orthorhombic Cu4Ni3Ir (#35) by HISS -> calculated band gap 0.0 eV
rhombohedral AlGa3N3P (#160), (0001) plane strained biaxially by -1.5%, remaining dimensions unchanged by GW (G0W0 from HSE06) -> calculated band gap 1.3 eV